Formula, Functional, Work of separation per unit area [J m-2], Shortest interatomic distance across the interface [Å], Interface dipole (ID) [eV]
film of CdAs2O6(10-10) (P-31m) on CdBr2(0001) (P6_3mc) [4H polytype], r²SCAN+rVV10, 0.227, 3.24, 0.166